Simulation summary

Meep, on r2SCAN predicts that Ca3PdZn2 intermetallic (space group Pnma) has a wire-grid PER at 248 nm of 10.8 dB and a TM transmittance of the wire-grid polarizer at 248 nm of 36 %.